Simulation summary

formula & symmetry & theory & electron band mass [m0] \\
\hline
strontium platinum oxide Sr2Pt3O8 & R-3m, #166 & WC & 2.06 \\